At the r2SCAN level, HfRhPtGa (I$\bar{4}$m2) shows a DOS within ~0.2 eV of E$_{F}$ of 0.162 states/eV per atom, a ⟨v$_{F}$⟩ of 4.231 10⁵ m/s, an intraband plasma frequency ω$_{p}$ (isotropic average) of 2.529 eV, an intraband plasma frequency ω$_{p}$ (E ∥ c) of 3.423 eV, a mean ρ$_{0}$ × λ over crystal directions of 47.15 10⁻¹⁶ Ω m² and a bulk resistivity × MFP, c direction of 28.34 10⁻¹⁶ Ω m².

At the r2SCAN level, Hf$_{2}$NbN$_{2}$ (R$\bar{3}$m) shows a DOS within ~0.2 eV of E$_{F}$ of 0.377 states/eV per atom, an intraband plasma frequency ω$_{p}$ (isotropic average) of 4.938 eV, a free-carrier plasma energy in the ab plane of 4.079 eV, an intraband plasma frequency ω$_{p}$ (E ∥ c) of 6.314 eV, a mean ρ$_{0}$ × λ over crystal directions of 11.96 10⁻¹⁶ Ω m² and a product of resistivity and electron mean free path in the ab plane of 16.48 10⁻¹⁶ Ω m².

According to N12, MgSn$_{2}$ (C2/c) (same cell size and shape as MgIn$_{2}$) has a DOS within ~0.2 eV of E$_{F}$ of 0.449 states/eV per atom.

At the HSE06 level, RuSi (Cmcm) shows a DOS within ~0.2 eV of E$_{F}$ of 0.403 states/eV per atom and a ⟨v$_{F}$⟩ of 5.802 10⁵ m/s.

At the rMS-RPBEl level, LaNiPdAs$_{2}$ (I$\bar{4}$m2) (+0.5% biaxial strain parallel to (110)) shows a DOS within ~0.2 eV of E$_{F}$ of 0.395 states/eV per atom, a strain-induced change in total energy of 0.398 meV per atom and a mean in-plane normal stress in the tension-positive convention of 0.701 GPa.

According to HSE06, Pt$_{4}$Pd (R$\bar{3}$m) has a DOS within ~0.2 eV of E$_{F}$ of 1.240 states/eV per atom.

According to r2SCAN-L, Hf$_{2}$CS (R$\bar{3}$m) has a DOS within ~0.2 eV of E$_{F}$ of 0.305 states/eV per atom and a ⟨v$_{F}$⟩ of 4.271 10⁵ m/s.

At the PBEsol level, MoRu$_{7}$ (Cmm2) shows a DOS within ~0.2 eV of E$_{F}$ of 0.802 states/eV per atom, a polycrystalline shear modulus in the Voigt-Reuss-Hill approximation of 202.3 GPa, a VRH Young's modulus of 505.8 GPa, a ν$_{H}$ of 0.250, a polycrystalline longitudinal sound velocity of 7.023 km/s and a polycrystalline shear wave velocity of 4.055 km/s.